Simulation summary

Task: estimate the r²SCAN result for monoclinic Pt4AuIn in P2_1/m.
Answer: width of the photon-energy range with hyperbolic dispersion 0.00 eV and average interband dielectric loss factor ε″ over the 800–2500 nm band 44